DFT results

Within DFT-r2SCAN, the Te_Si defect in hexagonal molybdenum disilicide (remark: may be far off, from a poor partition) is found to have a Bader charge of the Te atom in charge state +2 of -0.30 e.

Te on Se's site in 2H-WSe2 in P63/mmc was studied in r2SCAN+rVV10, where its Bader charge of the Te atom in charge state 0 equals -0.22 e.